Computed values

compound & symmetry & system & method & remark & result \\
\hline
InGa2NPAs & P1 & - & PBEsol & - & Vickers hardness predicted by an empirical model 6.841 GPa; longitudinal acoustic velocity (polycrystalline average) 5.211 km/s; polycrystalline shear wave velocity 2.881 km/s; elastic Debye temperature θ$_{D}$ 358.3 K \\
Mg5VO6 & C2/m & - & vdW-DF2 & - & heat of formation -2.9 eV per atom \\
SrGeF$_{6}$ & Fm-3m, no. 225 & +2.4% biaxial strain in the (111) plane & HSE06 & - & calculated VBM–CBM gap 8.6 eV \\
V$_{3}$TaTi$_{4}$C$_{4}$ & R3m, no. 160 & - & r2SCAN & - & lattice parameter along the a axis 5.970 Å; unit-cell edge length c 14.44 Å; ρ 6.407 g/cm^3; average nearest-neighbor distance 2.055 Å \\
AlGaN$_{2}$ & P3m1, no. 156 & -2.4% biaxial strain in the (10-10) plane & PBEsol & - & calculated direct band gap 2.957 eV \\
HgMgGe$_{2}$As$_{4}$ & I-4, no. 82 & -1.2% uniaxial strain along [001] & r2SCAN & without LO-TO splitting & top zone-centre optical mode 297 1/cm \\
LiLaSrSSe$_{2}$ & Cmcm, no. 63 & - & r2SCAN+D3(BJ)-ATM & - & volume 26 A^3/atom \\
VRuPtAu & Pmmm & +3% biaxial strain in the (100) plane & SOGGA & - & magnetic moment 0.1 μB/atom \\
Ba$_{8}$Ge$_{2}$AsP & I4/mmm, no. 139 & - & PET-MAD-S 1.6 (machine-learned potential) & - & arithmetic mean of the Voigt and Reuss shear moduli 12.19 GPa; polycrystalline Young's modulus (Hill) 31.77 GPa; maximum zone-centre vibrational frequency of the computational cell 167.4 1/cm; ΔE$_{mix}$ vs. P4/mmm Ba$_{4}$GeP and P4/mmm Ba$_{4}$GeAs 0.652 meV per atom; ν (Hill average) 0.303; longitudinal acoustic velocity (polycrystalline average) 3.074 km/s \\
Au$_{2}$Na$_{2}$Se$_{3}$S & Amm2, no. 38 & - & optB88-vdW & - & hole effective mass (harmonic mean over directions) 0.833 mₑ \\
Hg$_{3}$MgS$_{4}$ & P3m1, no. 156 & +2.25% shear strain between [1-100] and [0001] & PBEsol0 & - & calculated VBM–CBM gap 1.6 eV \\
Al$_{2}$AgAsSe$_{2}$ & I-4m2, no. 119 & - & PBEsol & - & bulk modulus B$_{0}$ 65 GPa \\
Ga$_{2}$Mg$_{4}$BaSi & P4/mmm, no. 123 & - & HSE06 & - & average DOS within approximately ±0.2 eV of the Fermi level 0.292 states/eV per atom; arithmetic mean of the Voigt and Reuss shear moduli 35.40 GPa; polycrystalline Young's modulus (Hill) 84.29 GPa; C$_{11}$ 86.28 GPa; C$_{12}$ 26.82 GPa; C$_{13}$ 22.96 GPa \\
PdTa$_{2}$ & P4/nmm, no. 129 & at 2 GPa & optB86b-vdW & - & volume 17 A^3/atom \\
PbSnBa$_{2}$O$_{6}$ & C2/m, no. 12 & -1% uniaxial strain along [100] & MACE-MPA-0 (machine-learned potential) & - & lowest Γ-point phonon frequency excluding acoustic modes (imaginary reported as negative) 41.62 1/cm \\
In3Bi2 & P-3m1 & on the lattice of In3Sb2 & HSE06 & - & calculated VBM–CBM gap 0.0 eV \\
SnZn$_{3}$Mg$_{3}$O$_{8}$ & C2/m, no. 12 & - & SevenNet-l3i5 (machine-learned potential) & - & bulk modulus B$_{0}$ 130 GPa \\
AlNiRuTi & F-43m, no. 216 & on the lattice of TiFeNiAl & PET-OMat-S (machine-learned potential) & - & lowest Γ-point phonon frequency excluding acoustic modes (imaginary reported as negative) 218.0 1/cm \\
Ni$_{4}$RhTa & F-43m, no. 216 & +1.5% biaxial strain in the (001) plane & BLYP & - & volume 13 A^3/atom \\
Fe$_{2}$Mn & Cmcm, no. 63 & +1.2% biaxial strain in the (100) plane & LDA & - & average DOS within approximately ±0.2 eV of the Fermi level 1.231 states/eV per atom \\
D022 TaNi3 & I4/mmm & - & HSE06 & - & heat of formation -0.3 eV per atom \\
Y$_{2}$NBi & P4/nmm, no. 129 & +1% biaxial strain in the (110) plane & HSE06 & - & lowest Γ-point phonon frequency excluding acoustic modes (imaginary reported as negative) 49.23 1/cm \\
Ni$_{5}$Co$_{2}$Fe & P2/m, no. 10 & - & LDA & doubtful: it includes the strain energy of another functional's geometry & ΔE$_{mix}$ vs. P2/m Co$_{3}$Ni$_{5}$ and P2/m Fe$_{3}$Ni$_{5}$ -2.301 meV per atom \\
Al$_{5}$ScN$_{6}$ & P3m1, no. 156 & +3% biaxial strain in the (0001) plane & LAK & - & calculated VBM–CBM gap 3.6 eV \\
AlInY$_{4}$ & P-6m2, no. 187 & on the lattice of Sc4InAl & r2SCAN+SOC & - & average DOS within approximately ±0.2 eV of the Fermi level 1.179 states/eV per atom \\
AgYBaSe$_{3}$ & Cmcm, no. 63 & - & r2SCAN & - & heat of formation -1.8 eV per atom \\
Na$_{2}$Rb$_{2}$STe & P4mm, no. 99 & - & PET-OMat-S (machine-learned potential) & - & lowest Γ-point phonon frequency excluding acoustic modes (imaginary reported as negative) 46.55 1/cm \\
BiLaNa$_{2}$S$_{4}$ & P2/m, no. 10 & +1.5% uniaxial strain along [100], other dimensions held & PBEsol & without LO-TO splitting & top zone-centre optical mode 256 1/cm \\
YNbSe4 & C2/c & -1% biaxial strain in the (010) plane & PBEsol & - & lowest Γ-point phonon frequency excluding acoustic modes (imaginary reported as negative) 38.92 1/cm \\
Pb3Sn2SeTe4 & I4mm & +1.2% uniaxial strain along [100] & LDA & - & elastic strain energy 0.754 meV per atom; uniaxial stress σ (positive in tension) 0.622 GPa \\
HfSe$_{2}$I$_{2}$ & C2/m, no. 12 & - & MACE-MPA-0+D3(BJ) (machine-learned potential) & - & volume 31 A^3/atom \\
TlSbF$_{6}$ & C2/m, no. 12 & - & HSE06 & - & calculated VBM–CBM gap 5.5 eV \\